DFT results

Formula	Symmetry	System	Method	Remark	Result	experiment
Ti5C2N3	R-3m	+2% biaxial strain in the (0001) plane	MACE-MPA-0 (machine-learned potential)	-	V/N 10.1 Å3/atom	-
CoPt3Ge2Si2	Pm	-	MACE-MPA-0 (machine-learned potential)	-	G_VRH 63.25 GPa; polycrystalline Young's modulus (Hill) 168.9 GPa; isotropic Poisson ratio (VRH) 0.336; speed of sound (longitudinal, polycrystalline) 4.694 km/s; transverse acoustic velocity vT in polycrystalline form 2.335 km/s; ΘD (elastic) 315.4 K	-
Ag3CdNiSe4	P-43m	spins alternating (110) planes	DFT-PBEsol	doubtful: it includes the strain energy of another functional's geometry	energy with respect to the ferromagnetically initialized state 1.12 meV per Ni atom	-
Ru3NiSi8	Cmmm	-	revPBE	doubtful: it relaxed to a cell whose proportions differ from the given one's by over 8%	near-Fermi-level density of states (DOS, window half-width ≈ 0.4 eV) 0.433 states/eV per atom	-
Fe4AsP	P4mm	-	revPBE	doubtful: it includes the strain energy of another functional's geometry	ΔEf -0.14 eV per atom	-
TiMoCo4	F-43m	-	PET-OMat-S (machine-learned potential)	-	V/N 12.1 Å3/atom	-
ordered GaAs0.75Sb0.25	Pmm2	-	hybrid DFT (HSE06)	-	computed Eg (direct) 0.890 eV	GaAs0.75Sb0.25 (alloy, F-43m): band gap = 1.08 eV (film, 300 K, photoemission)
ilmenite-type LiTaO3	-	-	SevenNet-0+D3(BJ) (machine-learned potential)	without LO-TO splitting	highest Γ-point phonon frequency 762 cm^-1	-